{"formula": "GaLa6Si2 (100)", "sg": "Immm", "xc": "r2SCAN+rVV10", "workfunction [eV]": 2.9}
{"formula": "Co14FeMn", "sg": "Cmmm", "xc": "r2SCAN meta-GGA", "net magnetization [μB per atom]": 2.1}